DFT results

1. PbZrO3/Ba0.5Ca0.5HfO3 heterojunction, (001) orientation, at the in-plane lattice constant of PbZrO3: a dielectric-dependent hybrid+SOC (remark: this method failed a lab check: barrier for electrons) ΔEc (second layer relative to the first layer) 1.393 eV
2. In0.4375Al0.5625As/In0.3125Ga0.6875P heterojunction, (001) orientation, at the in-plane lattice constant of In0.5Al0.5P: HSE06+SOC ΔEc (second layer relative to the first layer) 0.029 eV, ΔEv (first layer relative to the second layer) 0.210 eV, calculated Eg(first layer) 1.662 eV, calculated Eg(second layer) 1.901 eV
3. In0.375Al0.125Ga0.5P/In0.375Al0.625P on GaAs(001): HSE06+SOC ΔEc (second layer relative to the first layer) -0.237 eV, ΔEv (first layer relative to the second layer) 0.274 eV, calculated Eg(first layer) 2.104 eV, calculated Eg(second layer) 2.141 eV
4. AlAs0.9375P0.0625/AlAs0.6875P0.3125 on GaAs(001): HSE06+SOC ΔEc (second layer relative to the first layer) -0.138 eV, ΔEv (first layer relative to the second layer) 0.081 eV, calculated Eg(first layer) 1.987 eV, calculated Eg(second layer) 1.930 eV